crystal	symmetry	method	anisotropic Eliashberg Tc [K]	observed
EuGe2-type BaSi2	-	anisotropic Eliashberg theory in PBEsol	0.3	superconducting temperature = 6.8 K (EuGe2 type, high-pressure-synthesised form)
InRu2Sc	Fm-3m	anisotropic Eliashberg theory in PBEsol	4.7	-